compound  space group  theory  volume [A^3/atom]
Li2Zn4W4SiO16F6  C2/m  r²SCANh  10.9
Ag2ZnSiTe4  I-4, #82  r²SCAN+rVV10  29.3